Computed values

crystal & symmetry & theory & remark & heat of formation [eV per atom] \\
\hline
MgPt6Zn & Fm-3m & DFT (PBEsol) & - & -0.44 \\
Ni3SeO5 & R3 & HSE06 hybrid DFT & doubtful: it includes the strain energy of another functional's geometry & -0.58 \\
rhombohedral In3GaS3Se3 & R3, rhombohedral & SevenNet-l3i5 (machine-learned potential) & - & -0.44 \\
Sr2Ag2Al & Immm & TM & - & -0.19 \\
orthorhombic ordered Ba0.75Sr0.25O & Cmmm, orthorhombic & optPBE-vdW & - & -2.84 \\
trigonal Hg2MgSSe2 & P3m1, trigonal & HSE06 hybrid DFT & - & -0.68 \\
tetragonal ordered Sc0.2In0.8N & I-4m2, tetragonal & vdW-DF & - & -0.43 \\
orthorhombic MgTaIr2 & Pmmm, orthorhombic & r2SCAN meta-GGA & - & -0.62 \\
AgAuBr4 & C2/c & HSE06+D3(BJ) & - & -0.43 \\
monoclinic LuAP & P21/m, monoclinic & DFT-LDA & - & -3.59 \\
cubic Zr3In & Pm-3n, cubic & PET-OMAD-S (machine-learned potential) & - & -0.26 \\
VPdGa & P-62m & LAK & doubtful: it includes the strain energy of another functional's geometry & -0.26 \\
Sn3Te2Se & P-3m1 & RPA@r2SCAN & doubtful: it includes the strain energy of another functional's geometry & -0.30 \\
orthorhombic BaCaZnAg & Amm2, orthorhombic & DFT (PBEsol) & - & -0.20 \\
stannite Cu2CdSnS4 & I-42m & r2SCAN meta-GGA & - & -0.55 \\
orthorhombic ordered In0.5Ga0.5N & Pmc21, orthorhombic & PET-MAD-S 1.6 (machine-learned potential) & - & -0.37 \\